First-principles data

Crystal & Space group & Functional & Result \\
\hline
triclinic FrSbBrF$_{3}$ & P$\bar{1}$ & r2SCAN & energy above hull (E$_{hull}$) 0.0 meV per atom; D$_{calc}$ 5.14 g/cm³; formation energy with SOC -2.344 eV per atom \\
tetragonal Ba$_{2}$MnNbO$_{6}$ & I4/mmm & r2SCAN+U & pressure coefficient of the band gap dE_g/dP -27.8 meV/GPa; theoretical band gap volume deformation potential 3.84 eV; theoretical change in the smallest direct energy gap per unit volumetric strain 3.15 eV; volume dependence of the magnetic moment, ∂ln m/∂ln V 0.21; bulk modulus −V(∂P/∂V) 138 GPa \\